Computed values

crystal  symmetry  case  theory  result
tetragonal In3BN2P2  P-4m2, No. 115  (001) biaxial strain, ε = +1.5%  DFT (LDA)  density of states N(E) averaged over approximately EF ± 0.2 eV 0.103 states/eV per atom
cubic Na2LiRhH6  Fm-3m, No. 225  -  DFT (LDA)  computed energy band gap 2.96 eV
orthorhombic TaAu  Cmme, No. 67  -  HISS  computed energy band gap 0.00 eV
1T-TaSe2  -  under uniaxial strain of -0.8% in the [11-20] direction  BEEF-vdW  density of states N(E) averaged over approximately EF ± 0.2 eV 0.550 states/eV per atom; ⟨vF⟩ 4.870 10⁵ m/s; strain energy per atom 0.571 meV atom⁻¹; σ_uniaxial (tensile > 0) -0.942 GPa